First-principles data

According to DFT (LDA), a ZrS2-supported HfSSe layer (Se-Hf-S bottom to top) in the registry halfway between AbC AcB and AbC BaC (stacking notation starts at the bottom, capitals mark anions, common in-plane lattice imposed on the layers) (remark: not checked against measurements) has an energy relative to AbC AcB stacking of 15.45 meV per unit cell, an interlayer spacing between the facing atomic planes of 2.997 Å and an electrostatic potential step (vacuum above minus below) of 95.2 mV.
At the DFT (LDA) level, a bilayer of BiTeI (Te-Bi-I from the bottom) in AbC BaC stacking (stacking listed bottom to top, anions in uppercase) (remark: not checked against measurements) shows an energy relative to AbC AcB stacking of -5.03 meV per unit cell, an interlayer spacing between the facing atomic planes of 2.999 Å, an electrostatic potential step (vacuum above minus below) of -685.9 mV, an interlayer shear mode of rigid layers of 14.0 cm-1 and an interlayer breathing mode of rigid layers of 24.1 cm-1.
According to r²SCAN+rVV10, an AbC CbA-derived SnSSe/SnSe2 bilayer with the upper SnSSe layer translated by 1/6 of the long diagonal, S-Sn-Se from the bottom (strain-matched to a common lattice, stacking letters run upward with anion sites capitalized, AbC AcB falls at 1/3) (remark: not checked against measurements) has an energy relative to AbC AcB stacking of 54.08 meV per unit cell, an interlayer spacing between the facing atomic planes of 3.524 Å and an electrostatic potential step (vacuum above minus below) of 292.4 mV.
According to rev-vdW-DF2, an antiparallel bilayer in AbC CbA stacking made of MgCl2 lying on ZrS2 (stacking notation starts at the bottom, capitals mark anions, common in-plane lattice imposed on the layers) (remark: not checked against measurements) has an energy relative to AbC AcB stacking of 55.42 meV per unit cell, an interlayer spacing between the facing atomic planes of 3.579 Å and an electrostatic potential step (vacuum above minus below) of 117.8 mV.
According to r²SCAN+rVV10, an antiparallel bilayer of CdI2-type ZnBr2 on ZrS2 with its upper layer shifted 7/12 of the cell's long diagonal from AbC CbA stacking (strain-matched to a common lattice, stacking letters run upward with anion sites capitalized, AbC AcB falls at 1/3) (remark: not checked against measurements) has an energy relative to AbC AcB stacking of 13.93 meV per unit cell, an interlayer spacing between the facing atomic planes of 3.258 Å and an electrostatic potential step (vacuum above minus below) of 73.4 mV.
At the HSE06-D3(BJ) on r²SCAN+rVV10 geometries level, an antiparallel bilayer with MgBr2 over SnSe2 in the intermediate stacking half-way from AbC AcB to AbC BaC (stacking notation starts at the bottom, capitals mark anions, common in-plane lattice imposed on the layers) (remark: not checked against measurements; sensitive to the layer spacing, which this method didn't relax) shows an energy relative to AbC AcB stacking of 18.09 meV per unit cell.
According to HSE06-D3(BJ) on r²SCAN+rVV10 geometries, an antiparallel bilayer in AbC CbA stacking made of MgBr2 lying on ZrSe2 (stacking notation starts at the bottom, capitals mark anions, common in-plane lattice imposed on the layers) (remark: not checked against measurements; sensitive to the layer spacing, which this method didn't relax) has an energy relative to AbC AcB stacking of 92.74 meV per unit cell.
At the r²SCAN+rVV10 level, ZrSSe (Se/Zr/S, bottom to top) atop monolayer ZrS2, AbC BaC stacking (stacking notation starts at the bottom, capitals mark anions, common in-plane lattice imposed on the layers) (remark: not checked against measurements) shows an energy relative to AbC AcB stacking of 2.06 meV per unit cell, an interlayer spacing between the facing atomic planes of 3.121 Å, an electrostatic potential step (vacuum above minus below) of 1.6 mV, an interlayer shear mode of rigid layers of 15.5 cm-1, an interlayer breathing mode of rigid layers of 35.9 cm-1 and an electron transfer from the lower layer to the upper of 0.89 ×10¹² cm⁻².
According to HSE06-D3(BJ) on r²SCAN+rVV10 geometries, PtSSe (Se/Pt/S, bottom to top) atop monolayer HfS2, AbC BaC stacking (stacking notation starts at the bottom, capitals mark anions, common in-plane lattice imposed on the layers) (remark: not checked against measurements; sensitive to the layer spacing, which this method didn't relax) has an energy relative to AbC AcB stacking of 20.23 meV per unit cell.
According to HSE06-D3(BJ) on r²SCAN+rVV10 geometries, a bilayer of BiTeBr (Te-Bi-Br from the bottom) in AbC BaC stacking (sites lettered from the bottom, anions in capitals) (remark: not checked against measurements; sensitive to the layer spacing, which this method didn't relax) has an energy relative to AbC AcB stacking of -7.00 meV per unit cell.
At the rev-vdW-DF2 level, a bilayer of ZrSSe (Se-Zr-S from the bottom) on ZrSe2 in AbC BaC stacking (sites lettered from the bottom, anions in capitals, strained to a common lattice) (remark: not checked against measurements; sensitive to the choice of valence shells) shows an energy relative to AbC AcB stacking of 2.40 meV per unit cell and an interlayer spacing between the facing atomic planes of 3.071 Å.
According to r²SCAN+rVV10, an antiparallel bilayer of CdI2-type ZnBr2 on SnS2 in AbC CbA stacking (stacking notation starts at the bottom, capitals mark anions, common in-plane lattice imposed on the layers) (remark: not checked against measurements) has an energy relative to AbC AcB stacking of 60.91 meV per unit cell, an interlayer spacing between the facing atomic planes of 3.824 Å and an electrostatic potential step (vacuum above minus below) of 15.2 mV.